{"formula": "GaAlTe₃", "sg": "Cc", "xc": "LDA", "remark": "doubtful: it includes the strain energy of another functional's geometry", "ΔH_mix relative to Al₂Te₃ (Imm2) and Ga₂Te₃ (Imm2) [meV per atom]": 2.150}